Relaxed structures from a DFT study of a free-standing (101) film of 6 cation layers cut from tetragonal (P42/nmc) ZrO2; indexed on a 3.6 × 3.6 × 5.2 Å cell, bare, doped with 1 Sn for Zr per 45 Å² cell

They can include metastable forms, forms that only their symmetry keeps from distorting, and reference structures, such as a clean host or a free molecule. Many lattices were held, and may come from another functional. Learned potentials proposed many of the starting structures, and made any amorphous part.

A film (48 O, 1 Sn and 23 Zr atoms), relaxed in r2SCAN+rVV10:
72
Lattice="7.1895 0 0 3.5947 6.3247 0 0 0 30.6" pbc="T T F"
O 3.6 0.235 7.022
O 7.199 0.235 7.023
O 5.375 3.729 7.227
O 8.97 3.733 7.225
Zr 3.581 4.679 7.842
Zr 7.177 4.679 7.842
Zr 1.76 1.415 7.96
Zr 5.355 1.422 7.963
O 3.569 2.307 8.527
O 7.167 2.307 8.528
O 5.386 5.866 8.78
O 8.981 5.868 8.778
O 3.585 4.461 9.931
O 7.18 4.461 9.931
O 1.775 1.673 10.185
O 5.369 1.678 10.181
Zr 3.57 2.574 10.779
Zr 7.167 2.573 10.779
Zr 5.374 5.697 10.84
Zr 8.969 5.692 10.836
O 3.58 0.249 11.416
O 7.168 0.251 11.414
O 5.379 3.8 11.681
O 8.973 3.803 11.683
O 3.573 2.376 12.872
O 7.181 2.377 12.876
O 8.97 5.938 13.174
O 5.374 5.951 13.164
Zr 3.58 0.499 13.747
Zr 7.17 0.498 13.749
Zr 5.376 3.635 13.764
Zr 8.969 3.642 13.776
O 3.588 4.499 14.357
O 7.163 4.504 14.357
O 1.783 1.752 14.646
O 5.373 1.764 14.636
O 3.607 0.319 15.829
O 7.14 0.315 15.825
O 5.379 3.875 16.126
O 8.97 3.921 16.098
Zr 1.792 1.572 16.714
Zr 5.375 1.586 16.725
Zr 3.589 4.759 16.697
Zr 7.165 4.762 16.702
O 3.559 2.463 17.3
O 7.202 2.453 17.295
O 5.372 6.035 17.564
O 8.965 6.008 17.617
O 3.656 4.601 18.788
O 7.067 4.588 18.791
O 5.377 1.885 19.013
O 1.795 1.766 19.087
Zr 7.19 2.694 19.612
Zr 3.575 2.706 19.662
Zr 5.383 5.832 19.695
Zr 9.016 5.825 19.671
O 3.671 0.379 20.29
O 7.136 0.415 20.28
O 8.974 3.958 20.457
O 5.302 3.925 20.651
O 7.267 2.559 21.647
O 3.344 2.46 21.702
O 5.402 6.238 21.857
O 9.016 5.976 22.056
Zr 3.674 0.576 22.475
Zr 7.249 0.715 22.539
Zr 8.963 3.667 22.583
Sn 5.371 3.763 22.682
O 3.654 4.667 23.231
O 7.089 4.719 23.211
O 5.338 1.849 23.326
O 1.538 1.886 23.578

A film (48 O, 1 Sn and 23 Zr atoms), relaxed in r2SCAN+rVV10:
72
Lattice="7.1895 0 0 3.5947 6.3247 0 0 0 30.6" pbc="T T F"
O 3.553 0.262 7.014
O 7.15 0.262 7.017
O 5.373 3.757 7.218
O 8.97 3.759 7.217
Zr 3.573 4.706 7.833
Zr 7.168 4.707 7.834
Zr 1.798 1.444 7.954
Zr 5.394 1.447 7.955
O 3.583 2.332 8.522
O 7.179 2.336 8.517
O 5.365 5.893 8.771
O 8.957 5.894 8.77
O 3.571 4.488 9.92
O 7.166 4.487 9.924
O 1.783 1.702 10.175
O 5.382 1.703 10.174
Zr 3.582 2.6 10.769
Zr 7.177 2.6 10.772
Zr 5.376 5.721 10.829
Zr 8.971 5.721 10.828
O 3.579 0.28 11.4
O 7.174 0.271 11.411
O 5.368 3.828 11.674
O 8.969 3.827 11.673
O 3.575 2.401 12.868
O 7.171 2.401 12.861
O 5.382 5.972 13.16
O 8.964 5.972 13.16
Zr 3.579 0.527 13.738
Zr 7.174 0.521 13.741
Zr 5.372 3.667 13.761
Zr 8.974 3.665 13.759
O 3.577 4.537 14.328
O 7.174 4.516 14.361
O 1.771 1.787 14.636
O 5.38 1.787 14.634
O 3.574 0.344 15.808
O 7.168 0.34 15.824
O 5.36 3.931 16.107
O 8.987 3.926 16.109
Zr 1.778 1.616 16.712
Zr 5.386 1.609 16.707
Zr 3.577 4.794 16.713
Zr 7.174 4.785 16.677
O 3.585 2.455 17.326
O 7.173 2.504 17.254
O 5.377 6.061 17.589
O 8.955 6.06 17.589
O 3.558 4.623 18.778
O 7.165 4.609 18.776
O 1.723 1.888 19.067
O 5.449 1.867 19.069
Zr 3.595 2.707 19.629
Zr 7.178 2.776 19.665
Zr 5.426 5.878 19.664
Zr 8.948 5.894 19.677
O 3.585 0.506 20.006
O 7.197 0.325 20.42
O 5.371 4.001 20.558
O 8.919 4.023 20.583
O 7.131 2.542 21.749
O 3.55 2.59 21.675
O 5.567 6.148 21.992
O 8.828 6.197 22.013
Zr 7.246 0.607 22.503
Zr 5.416 3.792 22.632
Zr 8.922 3.82 22.627
Sn 3.589 0.888 22.759
O 3.579 4.814 23.156
O 7.177 4.544 23.413
O 1.805 1.866 23.5
O 5.215 1.949 23.586

A film (48 O, 1 Sn and 23 Zr atoms), relaxed in r2SCAN+rVV10:
72
Lattice="7.1895 0 0 3.5947 6.3247 0 0 0 30.6" pbc="T T F"
O 3.643 0.232 7.012
O 7.23 0.234 7.016
O 5.39 3.731 7.219
O 8.987 3.728 7.22
Zr 3.603 4.678 7.836
Zr 7.197 4.679 7.837
Zr 1.757 1.424 7.955
Zr 5.354 1.417 7.953
O 3.579 2.304 8.524
O 7.173 2.31 8.519
O 5.414 5.87 8.771
O 9.004 5.866 8.773
O 3.609 4.46 9.921
O 7.2 4.46 9.926
O 1.781 1.677 10.178
O 5.382 1.676 10.178
Zr 3.581 2.572 10.773
Zr 7.174 2.574 10.775
Zr 5.386 5.696 10.829
Zr 8.98 5.697 10.831
O 7.184 0.245 11.414
O 3.588 0.255 11.402
O 5.394 3.803 11.677
O 8.996 3.803 11.676
O 3.595 2.376 12.872
O 7.191 2.375 12.864
O 5.394 5.947 13.164
O 8.976 5.948 13.163
Zr 3.59 0.502 13.743
Zr 7.185 0.497 13.745
Zr 5.385 3.643 13.764
Zr 8.987 3.641 13.762
O 3.591 4.513 14.332
O 7.187 4.491 14.365
O 1.788 1.763 14.639
O 5.398 1.763 14.638
O 3.591 0.319 15.812
O 7.185 0.316 15.828
O 5.374 3.907 16.11
O 9 3.902 16.112
Zr 1.791 1.592 16.715
Zr 5.399 1.585 16.71
Zr 3.591 4.77 16.716
Zr 7.188 4.76 16.683
O 3.599 2.43 17.33
O 7.187 2.48 17.258
O 5.392 6.037 17.592
O 8.97 6.036 17.593
O 3.573 4.599 18.781
O 7.179 4.584 18.78
O 5.462 1.842 19.074
O 1.736 1.863 19.07
Zr 3.608 2.682 19.633
Zr 7.191 2.75 19.67
Zr 5.437 5.853 19.668
Zr 8.961 5.87 19.681
O 3.597 0.481 20.011
O 7.21 0.3 20.424
O 5.385 3.977 20.562
O 8.934 3.997 20.585
O 3.564 2.565 21.68
O 7.145 2.517 21.754
O 5.579 6.122 21.998
O 8.84 6.171 22.017
Zr 7.257 0.581 22.509
Zr 5.429 3.768 22.636
Zr 8.935 3.794 22.631
Sn 3.603 0.862 22.763
O 3.592 4.789 23.161
O 7.19 4.517 23.418
O 1.819 1.841 23.504
O 5.231 1.922 23.588

A film (48 O, 1 Sn and 23 Zr atoms), relaxed in r2SCAN+rVV10:
72
Lattice="7.1895 0 0 3.5947 6.3247 0 0 0 30.5" pbc="T T F"
O 3.642 0.234 6.992
O 7.233 0.235 6.992
O 5.399 3.731 7.194
O 8.992 3.73 7.195
Zr 3.61 4.679 7.813
Zr 7.204 4.679 7.812
Zr 1.77 1.421 7.932
Zr 5.366 1.417 7.93
O 3.588 2.307 8.494
O 7.182 2.306 8.5
O 5.414 5.868 8.748
O 9.01 5.866 8.75
O 3.614 4.459 9.901
O 7.205 4.461 9.9
O 1.795 1.677 10.153
O 5.385 1.675 10.153
Zr 3.589 2.574 10.748
Zr 7.183 2.573 10.749
Zr 5.393 5.693 10.807
Zr 8.984 5.696 10.808
O 3.594 0.247 11.393
O 7.19 0.252 11.376
O 5.405 3.801 11.654
O 8.995 3.801 11.651
O 3.601 2.377 12.839
O 7.199 2.373 12.846
O 5.387 5.944 13.14
O 8.993 5.946 13.137
Zr 3.594 0.498 13.725
Zr 7.189 0.5 13.709
Zr 5.39 3.643 13.743
Zr 8.993 3.638 13.736
O 3.594 4.491 14.349
O 7.195 4.508 14.302
O 1.82 1.76 14.612
O 5.38 1.76 14.61
O 3.592 0.302 15.819
O 7.192 0.325 15.773
O 5.41 3.916 16.084
O 8.976 3.896 16.089
Zr 1.791 1.59 16.692
Zr 5.419 1.57 16.684
Zr 3.592 4.768 16.688
Zr 7.196 4.752 16.661
O 3.614 2.467 17.223
O 7.191 2.438 17.303
O 5.297 6.044 17.59
O 9.069 6.034 17.577
O 7.191 4.639 18.706
O 3.541 4.54 18.838
O 5.386 1.83 19.03
O 1.838 1.912 19.027
Sn 3.632 2.654 19.53
Zr 7.193 2.752 19.67
Zr 5.442 5.828 19.66
Zr 8.998 5.854 19.686
O 7.241 0.431 20.226
O 3.601 0.428 20.259
O 5.513 3.975 20.497
O 8.723 4.038 20.607
O 3.557 2.669 21.534
O 7.058 2.484 21.754
O 5.429 6.057 21.915
O 9.02 6.219 21.932
Zr 7.312 0.581 22.464
Zr 3.639 0.824 22.498
Zr 5.386 3.776 22.585
Zr 8.934 3.797 22.624
O 3.563 4.75 23.213
O 7.19 4.675 23.266
O 1.818 1.852 23.361
O 5.031 1.992 23.508

A film (48 O, 1 Sn and 23 Zr atoms), relaxed in r2SCAN+rVV10:
72
Lattice="7.1895 0 0 3.5947 6.3247 0 0 0 30.6" pbc="T T F"
O 3.602 0.225 7.023
O 7.217 0.219 7.014
O 5.369 3.71 7.228
O 8.961 3.725 7.22
Zr 3.575 4.668 7.841
Zr 7.174 4.666 7.84
Zr 1.74 1.394 7.953
Zr 5.331 1.422 7.962
O 3.552 2.299 8.525
O 7.158 2.291 8.527
O 5.385 5.852 8.78
O 8.984 5.859 8.771
O 3.584 4.45 9.93
O 7.177 4.448 9.926
O 1.765 1.655 10.187
O 5.356 1.671 10.175
Zr 3.556 2.562 10.778
Zr 7.159 2.56 10.777
Zr 5.365 5.688 10.841
Zr 8.961 5.68 10.826
O 3.577 0.236 11.415
O 7.154 0.241 11.412
O 5.377 3.785 11.68
O 8.967 3.794 11.676
O 3.549 2.363 12.87
O 7.192 2.365 12.874
O 8.963 5.914 13.176
O 5.366 5.951 13.153
Zr 3.578 0.485 13.744
Zr 7.156 0.485 13.748
Zr 5.372 3.622 13.756
Zr 8.963 3.633 13.773
O 3.595 4.489 14.35
O 7.146 4.497 14.349
O 5.366 1.758 14.616
O 1.776 1.729 14.654
O 3.649 0.306 15.833
O 7.074 0.297 15.828
O 5.377 3.836 16.137
O 8.966 3.94 16.069
Zr 1.799 1.562 16.704
Zr 5.375 1.578 16.726
Zr 3.589 4.739 16.694
Zr 7.16 4.746 16.703
O 7.233 2.438 17.287
O 3.534 2.461 17.287
O 5.361 6.028 17.527
O 8.941 5.981 17.682
O 3.681 4.589 18.776
O 6.985 4.551 18.77
O 5.378 1.944 18.949
O 1.813 1.722 19.121
Zr 7.199 2.671 19.589
Zr 3.595 2.695 19.655
Zr 5.391 5.806 19.666
Sn 9.044 5.799 19.683
O 7.114 0.43 20.245
O 3.732 0.346 20.28
O 8.965 3.945 20.424
O 5.265 3.923 20.633
O 7.225 2.574 21.646
O 3.373 2.445 21.717
O 5.402 6.212 21.859
O 9.062 5.948 22.032
Zr 3.73 0.522 22.484
Zr 7.251 0.754 22.547
Zr 8.98 3.688 22.604
Zr 5.35 3.741 22.656
O 7.119 4.726 23.229
O 3.629 4.584 23.302
O 5.34 1.799 23.35
O 1.489 1.906 23.586

A film (48 O, 1 Sn and 23 Zr atoms), relaxed in r2SCAN+rVV10:
72
Lattice="7.1895 0 0 3.5947 6.3247 0 0 0 30.5" pbc="T T F"
O 3.556 0.245 7.006
O 7.134 0.24 7
O 5.383 3.75 7.198
O 8.976 3.724 7.212
Zr 3.581 4.686 7.824
Zr 7.169 4.686 7.823
Zr 1.82 1.446 7.949
Zr 5.412 1.408 7.933
O 3.608 2.318 8.509
O 7.18 2.313 8.509
O 5.364 5.875 8.755
O 8.961 5.872 8.759
O 3.558 4.468 9.913
O 7.187 4.467 9.911
O 1.798 1.701 10.15
O 5.392 1.663 10.175
Zr 3.605 2.579 10.762
Zr 7.18 2.578 10.76
Zr 5.388 5.699 10.806
Zr 8.982 5.706 10.824
O 3.57 0.26 11.392
O 7.204 0.26 11.392
O 5.378 3.82 11.643
O 8.973 3.791 11.676
O 3.662 2.381 12.861
O 7.1 2.379 12.859
O 8.981 5.992 13.114
O 5.387 5.912 13.172
Zr 3.581 0.5 13.731
Zr 7.193 0.501 13.728
Zr 8.983 3.649 13.738
Zr 5.387 3.653 13.759
O 3.546 4.515 14.333
O 7.229 4.51 14.331
O 1.786 1.792 14.572
O 5.381 1.73 14.697
O 3.445 0.308 15.791
O 7.31 0.317 15.796
O 5.388 3.998 16.004
O 8.986 3.84 16.18
Zr 1.795 1.569 16.684
Sn 5.401 1.591 16.702
Zr 3.598 4.774 16.676
Zr 7.182 4.77 16.674
O 3.685 2.454 17.273
O 7.105 2.467 17.276
O 8.976 6.081 17.498
O 5.375 6.008 17.63
O 3.478 4.603 18.764
O 7.263 4.617 18.763
O 1.799 1.915 18.943
O 5.405 1.772 19.147
Zr 3.605 2.71 19.6
Zr 7.195 2.721 19.64
Zr 5.431 5.829 19.675
Zr 8.995 5.857 19.672
O 3.563 0.435 20.263
O 7.266 0.4 20.277
O 5.388 3.956 20.47
O 8.921 3.947 20.575
O 7.082 2.511 21.707
O 3.603 2.58 21.654
O 9.003 6.166 21.882
O 5.438 6.032 21.967
Zr 7.289 0.593 22.477
Zr 3.652 0.735 22.516
Zr 5.387 3.718 22.599
Zr 8.957 3.75 22.625
O 3.564 4.718 23.217
O 7.211 4.651 23.257
O 1.767 1.83 23.383
O 5.206 1.885 23.5

A film (48 O, 1 Sn and 23 Zr atoms), relaxed in r2SCAN+rVV10:
72
Lattice="7.1895 0 0 3.5947 6.3247 0 0 0 30.5" pbc="T T F"
O 3.408 0.21 6.991
O 7.18 0.278 7.123
O 9.031 3.784 7.239
O 5.381 3.707 7.285
Zr 3.585 4.678 7.875
Zr 7.207 4.711 7.902
Zr 1.879 1.362 7.982
Zr 5.523 1.52 8.027
O 7.263 2.405 8.534
O 3.634 2.258 8.618
O 8.892 5.922 8.79
O 5.419 5.845 8.85
O 3.542 4.48 9.922
O 7.21 4.475 10.035
O 1.788 1.667 10.24
O 5.496 1.705 10.224
Zr 3.626 2.571 10.828
Zr 7.254 2.602 10.828
Zr 5.428 5.721 10.904
Zr 9.016 5.709 10.858
O 3.633 0.336 11.353
O 7.214 0.186 11.56
O 5.295 3.827 11.736
O 9.084 3.811 11.739
O 7.194 2.42 12.871
O 3.607 2.348 13.004
O 5.508 5.974 13.229
O 8.926 5.96 13.225
Sn 3.628 0.514 13.801
Zr 7.21 0.533 13.817
Zr 5.419 3.654 13.825
Zr 9.005 3.658 13.827
O 3.619 4.589 14.321
O 7.21 4.428 14.498
O 1.671 1.795 14.71
O 5.535 1.785 14.705
O 3.607 0.372 15.806
O 7.202 0.311 15.93
O 5.368 3.912 16.168
O 9.053 3.917 16.171
Zr 7.21 4.774 16.742
Zr 1.808 1.602 16.771
Zr 5.422 1.601 16.773
Zr 3.617 4.779 16.764
O 7.21 2.515 17.329
O 3.616 2.434 17.388
O 5.482 6.045 17.64
O 8.921 6.047 17.643
O 3.602 4.634 18.826
O 7.2 4.605 18.858
O 1.8 1.843 19.11
O 5.435 1.839 19.11
Zr 3.618 2.718 19.675
Zr 7.211 2.727 19.699
Zr 5.435 5.846 19.739
Zr 9.006 5.848 19.742
O 3.623 0.439 20.325
O 7.222 0.397 20.351
O 5.38 3.956 20.587
O 9 3.959 20.594
O 3.591 2.556 21.739
O 7.178 2.545 21.751
O 5.44 6.102 21.992
O 9.008 6.117 21.992
Zr 7.254 0.643 22.55
Zr 3.652 0.7 22.572
Zr 5.406 3.737 22.678
Zr 8.991 3.739 22.679
O 3.611 4.704 23.288
O 7.21 4.67 23.307
O 1.781 1.853 23.493
O 5.337 1.866 23.509
